Calculated properties

| Formula | Symmetry | Method | DOS near EF (about ±0.2 eV) [states/eV per atom] | Fermi-surface average of vF [10⁵ m/s] |
|---|---|---|---|---|
| cubic MgRh2Si | Fm-3m, No. 225 | HSE06 | 0.175 | 7.190 |